Ga2AlSbAs2 (P3m1) was studied in HSE, where its theoretical smallest direct gap equals 0.487 eV. Within HSEsol, Rb2SrGeI6 (P4/mmm, No. 123) (1.5 GPa) is found to have a theoretical smallest direct gap of 1.762 eV. Within PBE0@PBE, PbSi2N4 (Pm, No. 6) is found to have a theoretical smallest direct gap of 2.628 eV. TaSbO5 (Pm, No. 6) (+1.6% (100) biaxial strain, out-of-plane dimension fixed) was studied in HSE06@PBE, where its theoretical smallest direct gap equals 3.427 eV. ordered Sc0.5In0.5N (R-3m, No. 166) (+1.6% (0001) biaxial strain) was studied in r²SCAN, where its theoretical smallest direct gap equals 2.743 eV. rock-salt potassium fluoride (+2.4% (111) biaxial strain) was studied in GGA-PBE, where its theoretical smallest direct gap equals 5.779 eV. As measured, unstrained KF (rock salt, Fm-3m) has a band gap of 10.8 eV (mostly low-temperature values). Cs5RbBr6 (P2/m, No. 10) was studied in HSE06+D3(BJ), where its theoretical smallest direct gap equals 5.395 eV. Within LDA, γ-indium(II) selenide (uniaxial strain ε = -0.8% along [11-20]) is found to have a theoretical smallest direct gap of 0.156 eV. In the lab, unstrained InSe (rhombohedral, R3m) shows a smallest direct gap of 1.35 eV. Within RPBE, karrooite (magnesium dititanate) (Cmcm, No. 63) is found to have a theoretical smallest direct gap of 2.862 eV. Experimentally, MgTi2O5 (Cmcm) has a band gap of 3.6 eV (298 K). Within GW (G₀W₀@PBE), Ge2SnMgO4 (P4mm, No. 99) (3 GPa) is found to have a theoretical smallest direct gap of 2.661 eV. Within SCAN, InScO3 (R32, No. 155) is found to have a theoretical smallest direct gap of 3.492 eV. Within PBE0@PBE, GeSi5 (Cm) is found to have a theoretical smallest direct gap of 1.642 eV. Within HSE, a freestanding sheet of CdI2 (cadmium diiodide) (biaxial strain ε∥ = +0.8%) is found to have a theoretical smallest direct gap of 3.747 eV. InLaNb2O7 (I-4m2, No. 119) was studied in HSEsol, where its theoretical smallest direct gap equals 2.200 eV. Within GGA-PBE, aluminate sodalite Cd4Al6O12S is found to have a theoretical smallest direct gap of 2.752 eV. Within LDA, Sr2ZrSnO6 (I4/m) (-2.4% biaxial strain in the (100) plane) is found to have a theoretical smallest direct gap of 4.285 eV. ordered Mg0.5Zn0.5S (Cm, No. 8) (+1.2% (001) biaxial strain) was studied in HSE06@PBE, where its theoretical smallest direct gap equals 3.792 eV. B3N2P (P-6m2, No. 187) was studied in LAK, where its theoretical smallest direct gap equals 0.227 eV. Al3PAs2 (P3m1, No. 156) was studied in GW (G₀W₀@PBE), where its theoretical smallest direct gap equals 2.859 eV. AuInCl4 (C2/m, No. 12) (2 GPa) was studied in HSE, where its theoretical smallest direct gap equals 2.444 eV. LiSe2O2Cl (Imm2, No. 44) was studied in PBEsol+D3, where its theoretical smallest direct gap equals 0.960 eV. Within SCAN, monoclinic AlNbO4 (C2/m) is found to have a theoretical smallest direct gap of 4.366 eV. Within GW (G₀W₀@PBE), rutile GeO2 (P42/mnm) (+1.6% uniaxial strain along [100], other dimensions held) is found to have a theoretical smallest direct gap of 2.855 eV. Experiment gives unstrained GeO2 (rutile, P42/mnm) a band gap of 4.68 eV. ordered Al0.5Ga0.5N (P3m1, No. 156) (uniaxial strain ε = -1% along [1-100]) was studied in PBE0@PBE, where its theoretical smallest direct gap equals 4.624 eV.